DFT results

PbSnSSe [Amm2, orthorhombic], uniaxial strain ∥ [100]: +1.6%
functional: rev-vdW-DF2
hole mass (harmonic mean over directions): 0.146 m_e
energy relative to the unstrained cell: 1.059 meV/atom
uniaxial stress, positive in tension: 0.836 GPa

AgScSe2 [I41/amd, tetragonal]
functional: DFT-PBE
remark: doubtful: the gap is so narrow that the bands may be inverted
hole mass (harmonic mean over directions): 0.450 m_e

disodium oxide [Pn-3m, cubic], constrained to the Ag2O lattice
functional: DFT (LDA)
remark: doubtful
hole mass (harmonic mean over directions): 0.733 m_e

3R-MoSSe, +2% biaxial strain parallel to (0001)
functional: PBE+D3(BJ)
hole mass (harmonic mean over directions): 0.664 m_e
energy relative to the unstrained cell: 10.60 meV/atom
mean in-plane stress, positive in tension: 4.646 GPa

Ga3PAs2 [Pmm2, orthorhombic]
functional: GLLB-SC
hole mass (harmonic mean over directions): 0.161 m_e

Sc3InN4 [R-3m, rhombohedral]
functional: LDA (VWN)
hole mass (harmonic mean over directions): 0.384 m_e

ZrSi2N4 [R3m]
functional: DFT-PBE
remark: doubtful
hole mass (harmonic mean over directions): 0.950 m_e

AlB5N6 [R3, rhombohedral], 6 GPa
functional: GFN1-xTB (tight binding)
hole mass (harmonic mean over directions): 1.044 m_e

PbSnHfZrO6 [F-43m]
functional: DFT-PBEsol
hole mass (harmonic mean over directions): 0.421 m_e

AlBNP [P3m1, trigonal], -1% biaxial strain parallel to (0001)
functional: DFT-PBE
hole mass (harmonic mean over directions): 0.397 m_e
energy relative to the unstrained cell: 3.274 meV/atom
mean in-plane stress, positive in tension: -4.428 GPa

ZrGeSi2O8 [Cmm2, orthorhombic]
functional: DFT-PBEsol
hole mass (harmonic mean over directions): 1.683 m_e

MoWS2Se2 [P-6m2]
functional: r2SCAN+rVV10
hole mass (harmonic mean over directions): 0.719 m_e